| Compound | Symmetry | Case | Method | Remark | Result |
|---|---|---|---|---|---|
| LaYAuSi₃ | Fmmm | Ca substituting for La, 1 out of 4 | HSE06 | - | density of electronic states g(E) within roughly 0.4 eV on either side of the Fermi level 0.281 states/eV per atom |
| Ti₃Nb₃Ta₂C₆ | Pm | - | r2SCAN+SOC | - | density of electronic states g(E) within roughly 0.4 eV on either side of the Fermi level 0.385 states/eV per atom |
| ScMo2Al4 | I4/mmm | - | LAK | - | density of electronic states g(E) within roughly 0.4 eV on either side of the Fermi level 0.434 states/eV per atom |
| MgPd₂Ag | P4/mmm | Au substituting for Pd, 1 out of 16 | BEEF-vdW | doubtful: the average over energy may be far from the value at the Fermi level itself, and can even change the other way | density of electronic states g(E) within roughly 0.4 eV on either side of the Fermi level 0.300 states/eV per atom |
| In₄Al₂N₃P₃ | Cm | S substituting for P (next to 2 Al and 2 In), 1 out of 9 | r2SCAN+SOC | - | density of electronic states g(E) within roughly 0.4 eV on either side of the Fermi level 0.070 states/eV per atom |
| TiIrGe | Pnma | - | BEEF-vdW | - | density of electronic states g(E) within roughly 0.4 eV on either side of the Fermi level 0.695 states/eV per atom |
| Hf3Fe2In3 | P31m | Ga substituting for In, 1 in 9 | HSE06 | - | density of electronic states g(E) within roughly 0.4 eV on either side of the Fermi level 0.548 states/eV per atom |
| HfTa₂Nb₂C₅ | R3̄m | W substituting for Ta, 1 out of 8 | r²SCAN | - | density of electronic states g(E) within roughly 0.4 eV on either side of the Fermi level 0.276 states/eV per atom |
| infinite-layer SrCuO₂ | - | Al substituting for Cu, dopant: Al, 12.5% | mBEEF | - | density of electronic states g(E) within roughly 0.4 eV on either side of the Fermi level 0.157 states/eV per atom |
| Ti₅In | P6̄2m | neutral Ti vacancy (next to 2 In and 10 Ti), 36 atoms/cell | r2SCAN+SOC | - | density of electronic states g(E) within roughly 0.4 eV on either side of the Fermi level 1.018 states/eV per atom |
| TiTa₂B₄ | Immm | Nb substituting for Ta, 1 out of 10 | SOGGA | - | density of electronic states g(E) within roughly 0.4 eV on either side of the Fermi level 0.194 states/eV per atom |
| AgCu₇ | Cmmm | neutral Cu vacancy (site 3 of 3), 32 atoms/cell | r²SCAN | - | density of electronic states g(E) within roughly 0.4 eV on either side of the Fermi level 0.287 states/eV per atom |
| Rb2LiCdF6 | Fm-3m | Na substituting for Li, 1 in 4 | LDA | - | density of electronic states g(E) within roughly 0.4 eV on either side of the Fermi level 0.699 states/eV per atom |
| Ti₂IrPdCu₂Al₂ | P4̄m2 | - | HSE06 | - | density of electronic states g(E) within roughly 0.4 eV on either side of the Fermi level 0.405 states/eV per atom |
| Ni₅AuCu₂In₄ | P3m1 | Ag substituting for Cu (next to 3 Au, 5 In and 6 Ni), 1 out of 6 | r²SCAN | - | density of electronic states g(E) within roughly 0.4 eV on either side of the Fermi level 0.498 states/eV per atom |
| HfZr2N3 | P-6m2 | neutral N vacancy (site 3 of 3), 48-atom cell | PBEsol | - | density of electronic states g(E) within roughly 0.4 eV on either side of the Fermi level 0.279 states/eV per atom |
| Ta4AlSi | P4/mcc | neutral Ta vacancy, 24-atom cell | r2SCAN-L | - | density of electronic states g(E) within roughly 0.4 eV on either side of the Fermi level 0.568 states/eV per atom |
| MgPt₂Al₂ | Pmmn | - | PBEsol | - | density of electronic states g(E) within roughly 0.4 eV on either side of the Fermi level 0.391 states/eV per atom |
| Ba6RhPd | C2/m | neutral Pd vacancy, 32-atom cell | PBEsol | - | density of electronic states g(E) within roughly 0.4 eV on either side of the Fermi level 0.808 states/eV per atom |
| Zr₄NiZn₃ | P4/mmm | - | vdW-DF2 | - | density of electronic states g(E) within roughly 0.4 eV on either side of the Fermi level 0.811 states/eV per atom |
| Au₇ZnIn₂Sb₂ | Fmmm | Pt substituting for Au (6-fold site), 1 out of 14 | optB88-vdW | - | density of electronic states g(E) within roughly 0.4 eV on either side of the Fermi level 0.366 states/eV per atom |
| tantalum digermanide | P3₂12 | Pb substituting for Ge, 1 out of 18 | AM05 | doubtful: the average over energy may be far from the value at the Fermi level itself, and can even change the other way | density of electronic states g(E) within roughly 0.4 eV on either side of the Fermi level 0.327 states/eV per atom |
| Mg₄YAu₅ | P4/mmm | Ga substituting for Au (site 1 of 3), 1 out of 20 | SOGGA11 | - | density of electronic states g(E) within roughly 0.4 eV on either side of the Fermi level 0.365 states/eV per atom |
| Zr₂TiRh₃ | Immm | - | optB88-vdW | - | density of electronic states g(E) within roughly 0.4 eV on either side of the Fermi level 0.575 states/eV per atom |
| vanadium | Im3̄m | Ni at a substitutional site, 1 out of 32 | HSE06 | - | density of electronic states g(E) within roughly 0.4 eV on either side of the Fermi level 1.116 states/eV per atom |
| Cu9Zn2Ge | P4/mmm | Cd substituting for Zn, 1 in 8 | SG4 | - | density of electronic states g(E) within roughly 0.4 eV on either side of the Fermi level 0.293 states/eV per atom |
| Y₈GeSe₃S₃ | R3̄m | neutral Y vacancy (5-fold site), 30 atoms/cell | r2SCAN+D3(BJ)-ATM+SOC | - | density of electronic states g(E) within roughly 0.4 eV on either side of the Fermi level 0.393 states/eV per atom |
| Ba2Au5Ge3 | P-4m2 | - | PBEsol | - | density of electronic states g(E) within roughly 0.4 eV on either side of the Fermi level 0.354 states/eV per atom |
| vanadium monoselenide | P6₃/mmc | P substituting for vanadium, 1 out of 18 | r2SCAN-L | not the ground state | density of electronic states g(E) within roughly 0.4 eV on either side of the Fermi level 0.351 states/eV per atom; spin polarization near the Fermi level 38.66 %; cell spin magnetic moment 48.75 μB; maximum spin magnetic moment on a single atom 2.619 μB |
| TaMo₂N₃ | P3̄1m | - | HSE06 | - | density of electronic states g(E) within roughly 0.4 eV on either side of the Fermi level 0.337 states/eV per atom |
| Ta₂Ge | I4/mcm | neutral Ge vacancy, 24 atoms/cell | r²SCAN | - | density of electronic states g(E) within roughly 0.4 eV on either side of the Fermi level 0.598 states/eV per atom |
| NaCl-type thorium monocarbide | - | P substituting for C, 1 out of 16 | optPBE-vdW | - | density of electronic states g(E) within roughly 0.4 eV on either side of the Fermi level 0.467 states/eV per atom |